r²SCAN run on calcium palladium silver arsenide (Ca₂Pd₃AgAs₄) [P4̄m2, tetragonal] finished: mean density of states in a window of roughly ±0.4 eV centred on E_F = 0.339 states/eV per atom
r²SCAN-L run on tantalum niobium titanium carbide (Ta₄Nb₂TiC₇) [Cm, monoclinic], neutral Ta-on-Nb antisite defect (site 2 of 2), 42 atoms/cell (remark: doubtful) finished: mean density of states in a window of roughly ±0.4 eV centred on E_F = 0.344 states/eV per atom
GGA-PBEsol run on hafnium cobalt boride (HfCo₂B₂) [I4/mmm, tetragonal], Rh dopant on a Co site, dopant: Rh, 25% finished: mean density of states in a window of roughly ±0.4 eV centred on E_F = 0.450 states/eV per atom
r²SCAN run on Ti₅Cu₃Al₂ intermetallic [P3m1, trigonal] finished: mean density of states in a window of roughly ±0.4 eV centred on E_F = 0.765 states/eV per atom